formula & space group & case & theory & remark & ionization potential [eV] & measured \\
\hline
Bi$_{2}$Sb$_{2}$SeTe$_{2}$S$_{3}$ & - & 2D sheet & PBE & - & 5.36 & - \\
W$_{2}$MoS$_{5}$Se & - & Bi$_{\mathrm{S}}$ (site 4 of 5) in a sheet, substitution level 1/15 & WC & doubtful & 5.71 & - \\
zinc(II) sulfide & - & film with its surfaces parallel to the (110) planes, thickness of about 10 Å, with substitution of the outermost S by Te & PBEsol & - & 4.60 & - \\
orthorhombic tridymite (silicon dioxide) & C222$_{1}$, No. 20 & (110) surface, 4.4-Å-thick slab & HSE06@PBE & - & 9.71 & SiO2 (amorphous): ionisation energy = 9.4 eV \\
rhombohedral MgZnO$_{2}$(10-10) surface & R-3m, No. 166 & 5.2-Å-thick slab & PBEsol+D3 & - & 3.89 & - \\
zinc-blende mercuric selenide(110) surface & F-43m, No. 216 & 17.4-Å-thick slab & r2SCAN+rVV10 & - & 5.48 & HgSe (F-43m): ionisation energy = 5.8 eV (photoelectric threshold) \\
CdHgS$_{2}$ & - & film with its surfaces parallel to the (11-20) planes, ~8 Å slab cut parallel to {110} of the cubic parent structure, with Se occupying the outermost S sites & PBE & - & 5.52 & - \\
orthorhombic Sc$_{2}$AlN$_{3}$(100) surface & Cmc2$_{1}$, No. 36 & 16.0-Å-thick slab & LDA & - & 3.02 & - \\